Simulation summary

formula, symmetry, system, theory, remark, mean electron mass [electron masses], expt.
SbSI, Pnma, -, r2SCAN+rVV10, -, 0.35, -
Pb3Hg2ZnTe6, P3m1, -, r²SCAN, doubtful, 0.16, -
ordered CdS0.125Se0.875, Pm, -, PBEsol, -, 0.06, -
moissanite-6H (SiC), -, "(0001) biaxial strain, ε = -0.8%", GFN1-xTB (tight binding), -, 0.61, "unstrained SiC (6H, P63mc): electron mass = 0.69 m_e"
ordered Ge0.625Si0.375, R3m, "uniaxial strain ∥ [0001]: +2.25%, transverse dimensions constant", GFN1-xTB (tight binding), doubtful: the gap is so narrow that the bands may be inverted, 0.27, -
Nb2O5, Pmmn, -, BLYP, -, 0.66, "Nb2O5 (α): electron mass = 4 m_e (oxygen-deficient, n-type, Seebeck effect)"
AlGa2P2As, I-4m2, -, PBE, -, 0.11, -
K2Te3, Pnma, under +3.6% shear between [010] and [001], PBE+D3(BJ), -, 0.20, -
Ba2ZrTiO6, P4/mmm, "(100) biaxial strain, ε = +1%", LDA, -, 0.60, -
LiSbHf2O6, I-42m, P = 2 GPa, PBE, -, 0.48, -
CuAlGeSe4, I-4, -2% biaxial strain in the (100) plane, PBEsol, -, 0.49, -
Li4AgBr5, I4/mmm, -, PBE, -, 0.39, -
W4S5Se3, Pm, +2% biaxial strain in the (001) plane, PBE+D3(BJ), -, 0.48, -
BaO, P4/nmm, using the PbO cell parameters, PBE+D3(BJ), -, 0.46, "unstrained BaO (phase not stated): electron mass = 0.86 m_e (500 to 700 K, polaron, Hall mobility)"
beta-NaFeO2-type MgSiN2, -, "(001) biaxial strain, ε = +0.8%", PBEsol+D3, -, 0.33, -
ordered In0.5Ga0.5Se, P3m1, "(0001) biaxial strain, ε = -0.75%", PBEsol+D3(BJ), -, 0.10, -